| formula | case | method | remark | reaction energy of the ligand's uptake [eV] |
|---|---|---|---|---|
| α-AlF3(01-12), five-coordinated site | reaction Al(acac)* + F* + Hacac(g) → Al(acac)2* + HF(g) at a top Al atom (originally bonded to 5 F), 1.92 nm² cell | r2SCAN+rVV10 | not checked against measurements; a state may be metastable | 0.32 |
| unmodified α-Al2O3(0001) surface | reaction Al(OiPr)* + iPrOH(g) → Al(OiPr)2* + H* (on O) at a top Al atom (originally bonded to 3 O), 1.37 nm² cell | rev-vdW-DF2//r2SCAN+rVV10 | not checked against measurements | -2.55 |
| clean m-HfO2(-111) | reaction Hf(OiPr)3* + iPrOH(g) → Hf(OiPr)4* + H* (on O) at a top Hf atom (originally bonded to 6 O), 1.31 nm² cell | ωB97M-V//r2SCAN+rVV10 | not checked against measurements; a state may be metastable; crowded by its periodic images; the last uptake includes an O atom's return to its site | -0.86 |
| bare monoclinic HfO2(-111) | reaction Hf(CH3COO)* + CH3COOH(g) → Hf(CH3COO)2* + H* (on O) at a top Hf atom (originally bonded to 6 O), 1.31 nm² cell | rev-vdW-DF2//r2SCAN+rVV10 | not checked against measurements; a state may be metastable | -1.85 |
| HfF4(100) with a single HfF4 unit added | reaction Hf* + TMEDA(g) → Hf(TMEDA)* (TMEDA = tetramethylethylenediamine) at the added Hf atom (originally bonded to 6 F), 1.52 nm² cell | HSE06-D3(BJ)//r2SCAN+rVV10 | not checked against measurements | -2.72 |
| HfF4(100) with one added HfF4 unit | reaction Hf(acac)2* + F* + Hacac(g) → Hf(acac)3* + HF(g) at the added Hf atom (originally bonded to 6 F), 1.52 nm² cell | r2SCAN+rVV10 | not checked against measurements; a state may be metastable; crowded by its periodic images | -0.31 |
| (10-14)-oriented NiCl2 surface | reaction Ni* + dmpe(g) → Ni(dmpe)* (dmpe = 1,2-bis(dimethylphosphino)ethane) at a top Ni atom (originally bonded to 5 Cl), 1.44 nm² cell | HSE06-D3(BJ)//r2SCAN+rVV10 | not checked against measurements | -2.67 |
| beta-ZrF4 (-111) | reaction Zr* + F* + Al(CH3)3(g) → Zr(CH3)* + AlF(CH3)2(g) at a top Zr atom (originally bonded to 6 F), 1.80 nm² cell | rev-vdW-DF2//r2SCAN+rVV10 | not checked against measurements | 0.36 |